{"compound": "Ag2HgSnS2TeSe", "space_group": "Cm", "method": "optB88-vdW", "calculated energy gap [eV]": 0.0}
{"compound": "Nb2VMn3", "space_group": "P4/mmm", "system": "+3% biaxial strain in the (110) plane, other dimensions held", "method": "DFT (r2SCAN)", "lowest zone-center optical phonon frequency (negative if imaginary) [cm^-1]": 95.57}